Computed values

ScHf₂Ti₃N₆ (C2/m); DFT-r2SCAN; real part of the dielectric constant at a wavelength of 633 nm -8.4; imaginary relative permittivity (2nk) at 633 nm 3.5
Sc₂InS (R3m); DFT-r2SCAN; real part of the dielectric constant at a wavelength of 633 nm 0.26; imaginary relative permittivity (2nk) at 633 nm 19
Sc6Ru5Ag (Immm); DFT-r2SCAN; real part of the dielectric constant at a wavelength of 633 nm 0.79; imaginary relative permittivity (2nk) at 633 nm 14
Ca2Al3Ge (Pmm2); DFT-r2SCAN; real part of the dielectric constant at a wavelength of 633 nm 11; imaginary relative permittivity (2nk) at 633 nm 21
HfNbAl₂ (P4/mmm); DFT-r2SCAN; real part of the dielectric constant at a wavelength of 633 nm -5.0; imaginary relative permittivity (2nk) at 633 nm 14
ScNiAlN (P4/nmm); DFT-r2SCAN; real part of the dielectric constant at a wavelength of 633 nm 2.8; imaginary relative permittivity (2nk) at 633 nm 11
Co₇Rh (P-6m2); DFT-r2SCAN; real part of the dielectric constant at a wavelength of 633 nm -6.3; imaginary relative permittivity (2nk) at 633 nm 37
MgCu2Ga (P63/mmc); DFT-r2SCAN; real part of the dielectric constant at a wavelength of 633 nm -3.0; imaginary relative permittivity (2nk) at 633 nm 23
SrNi₅Sb₂ (Immm); DFT-r2SCAN; real part of the dielectric constant at a wavelength of 633 nm -5.7; imaginary relative permittivity (2nk) at 633 nm 11
BaPd₅P₃ (Cmcm); DFT-r2SCAN; real part of the dielectric constant at a wavelength of 633 nm -0.04; imaginary relative permittivity (2nk) at 633 nm 17
Y₂Pt₄Ge₃Sb (P-4m2); DFT-r2SCAN; real part of the dielectric constant at a wavelength of 633 nm 1.7; imaginary relative permittivity (2nk) at 633 nm 17
CoRh₄Zn₂Sn (P4/mmm); DFT-r2SCAN; real part of the dielectric constant at a wavelength of 633 nm 2.1; imaginary relative permittivity (2nk) at 633 nm 25
TiTaNb₁₄ (Cmmm); DFT-r2SCAN; real part of the dielectric constant at a wavelength of 633 nm -3.5; imaginary relative permittivity (2nk) at 633 nm 16
Hf₂Rh₃In (P-3m1); DFT-r2SCAN; real part of the dielectric constant at a wavelength of 633 nm 4.1; imaginary relative permittivity (2nk) at 633 nm 10
Mg₃Ni₂Ge₃ (Cmcm); DFT-r2SCAN; real part of the dielectric constant at a wavelength of 633 nm -3.1; imaginary relative permittivity (2nk) at 633 nm 18
Ti₄Ru₃Zn (Pmmm); DFT-r2SCAN; real part of the dielectric constant at a wavelength of 633 nm 10; imaginary relative permittivity (2nk) at 633 nm 31